First-principles data

According to PBEsol on HSE06 geometries, a Hf vacancy next to interstitial H (V_Hf–Hᵢ) in zircon-type hafnium silicate (charge 0, spin 1/2, about C1 symmetry, nucleus: Hf with 8 O at 2.11 to 2.27 Å, 4.17 Å from the atom with the most spin) (remark: this charge is never the stable one) has a Voronoi atomic spin population ρ of 0.000 electrons.

At the r2SCAN on HSE06 geometries level, Ge on Si's site next to interstitial O in alpha-quartz SiO2 (P3221) (charge -1, spin 1/2, about C1 symmetry, nucleus: Si with 4 O at 1.60 to 1.62 Å, 4.25 Å from the atom with the most spin) shows a Voronoi atomic spin population ρ of -0.001 electrons.

At the r2SCAN on HSE06 geometries level, F on C's site next to a vacancy of C in 4H-SiC (P63mc) (4H polytype, charge +2, spin 1/2, on the quasi-cubic site of C and the quasi-cubic site of C, about C1 symmetry, nucleus: C with 4 Si at 1.87 to 2.04 Å, 3.4 Å from the atom with the most spin, mean of 2 alike) shows a Voronoi atomic spin population ρ of 0.046 electrons.

According to HSE06 hybrid DFT, substitutional In next to substitutional In (InSi–InSi) in silicon (charge -1, spin 1/2, about D3d symmetry, nucleus: Si with 4 Si at 2.33 to 2.36 Å, 3.92 Å from the atom with the most spin, mean of 12 alike) has a Voronoi atomic spin population ρ of 0.000 electrons.

At the DD-PBE0 on HSE06 geometries level, an O-on-N antisite defect (ON) in orthorhombic disilicon dinitride oxide (No. 36) (charge -2, spin 1/2, about C1 symmetry, nucleus: Si with 2 O at 1.66 to 1.78 Å and 2 N at 1.80 to 1.82 Å, with the most spin) (remark: this charge is never the stable one) shows a Voronoi atomic spin population ρ of 0.279 electrons.

At the HSE06 hybrid DFT level, C on the Si site next to a N vacancy (CSi–VN) in beta-silicon nitride (No. 176) (charge 0, spin 1/2, on the N site with 3 Si at a mean 1.73 Å, about Cs symmetry, nucleus: Si with 3 N at 1.75 to 1.77 Å, 3.28 Å from the atom with the most spin) shows a Voronoi atomic spin population ρ of 0.011 electrons, a l = 0 projected spin population in the atom's PAW sphere of 0.001 electrons, a p contribution to the site's PAW-sphere spin magnetisation of 0.003 electrons and a d-orbital spin population in the atom's PAW sphere of 0.001 electrons.

At the HSE06 hybrid DFT level, Hf on the In site next to a Ga vacancy (HfIn–VGa) in monoclinic IGZO (No. 10) (Ga and Zn ordered in rows, charge -1, spin 1/2, on the In site with 6 O at a mean 2.19 Å, about C1 symmetry, nucleus: Zn with 4 O at 1.95 to 2.00 Å, 1.96 Å from the atom with the most spin, the higher in isotropic coupling's size of 2 such) shows a Voronoi atomic spin population ρ of 0.008 electrons, a l = 0 projected spin population in the atom's PAW sphere of -0.004 electrons, a p contribution to the site's PAW-sphere spin magnetisation of -0.005 electrons and a d-orbital spin population in the atom's PAW sphere of 0.016 electrons.

According to r2SCAN on HSE06 geometries, interstitial H in HfZrO4 (Pc) (polar orthorhombic phase, Hf and Zr in alternate (001) planes, charge 0, spin 1/2, about C1 symmetry, nucleus: Zr with 7 O at 2.05 to 2.25 Å, 3.53 Å from the atom with the most spin) (remark: this charge is never the stable one) has a Voronoi atomic spin population ρ of 0.021 electrons.

At the DD-PBE0 on HSE06 geometries level, Cu on the Hf site (CuHf) in monoclinic hafnium oxide (charge 0, spin 1/2, about C1 symmetry, nucleus: Hf with 7 O at 2.04 to 2.24 Å, 2.09 Å from the atom with the most spin) (remark: a lower, rearranged state exists) shows a Voronoi atomic spin population ρ of -0.007 electrons.

According to DD-PBE0 on HSE06 geometries, O on the P site (OP) in gallium phosphide (charge 0, spin 1/2, about C3v symmetry, nucleus: P with 4 Ga at 2.36 to 2.38 Å, 8.03 Å from the atom with the most spin, mean of 6 alike) has a Voronoi atomic spin population ρ of 0.003 electrons.

At the r2SCAN on HSE06 geometries level, interstitial C (Cᵢ) in gallium arsenide (charge 0, spin 1, about Cs symmetry, nucleus: C with 1 As at 1.84 Å and 2 Ga at 1.97 Å, part of the defect and with the most spin) shows a Voronoi atomic spin population ρ of 0.792 electrons.

According to HSE06 hybrid DFT, interstitial Fe in zinc-blende SiGe (F-43m) (an ordered alloy, charge 0, spin 1, about Td symmetry, nucleus: Si with 4 Ge at 2.39 to 2.40 Å, 4.61 Å from the atom with the most spin, mean of 12 alike) has a Voronoi atomic spin population ρ of 0.001 electrons, a l = 0 projected spin population in the atom's PAW sphere of 0.001 electrons, a p contribution to the site's PAW-sphere spin magnetisation of 0.002 electrons and a d-orbital spin population in the atom's PAW sphere of -0.001 electrons.

According to r2SCAN on HSE06 geometries, substitutional Cl (ClC) in cubic carbon (No. 227) (charge -2, spin 1/2, about Cs symmetry, nucleus: C with 4 C at 1.53 to 1.55 Å, 2.35 Å from the atom with the most spin) has a Voronoi atomic spin population ρ of 0.015 electrons.

According to r2SCAN on HSE06 geometries, an O vacancy next to interstitial H (V_O–Hᵢ) in hexagonal lanthanum oxide (charge -2, spin 3/2, on the O site with 4 La at a mean 2.39 Å, about C3v symmetry, nucleus: La with 6 O at 2.41 to 2.78 Å, with the most spin) (remark: the ground state is unsure) has a Voronoi atomic spin population ρ of 0.434 electrons.

At the HSE06 hybrid DFT level, Pt on Ga's site in wurtzite GaN (P63mc) (charge 0, spin 3/2, about C3v symmetry, nucleus: Pt with 4 N at 2.09 to 2.10 Å, part of the defect and with the most spin) shows a Voronoi atomic spin population ρ of 1.558 electrons, a l = 0 projected spin population in the atom's PAW sphere of -0.005 electrons, a p contribution to the site's PAW-sphere spin magnetisation of 0.052 electrons and a d-orbital spin population in the atom's PAW sphere of 1.286 electrons.